First-principles data

r2SCAN+rVV10 run on Au2 Cs1 Cu1 S2 [Cmcm] finished: ΔHf = -0.5 eV per atom
DFT-HSE06 run on Ba1 P2 Pb1 S6 [Pc] finished: calculated electronic band gap = 3.2 eV